Calculated properties

crystal, case, theory, remark, activation barrier from the adsorbed reactant [eV]
the reaction Mo(CH2CHCH2)Cp(CO)2* → Mo(CH2CHCH2)(CO)2* + (Cp)* on Mo(321) precovered with 6.6 CO per nm², 1.67 nm² cell, r²SCAN+rVV10//rev-vdW-DF2, "the same calculation in rev-vdW-DF2 missed its lab check on clean surfaces' barriers; an adsorbate's ring lies on the surface, and has nearly left its metal; the barrier may be far too high, as the path may not begin at the reactant's lowest pose; the path may rise further; only an estimate, as no saddle converged", 2.83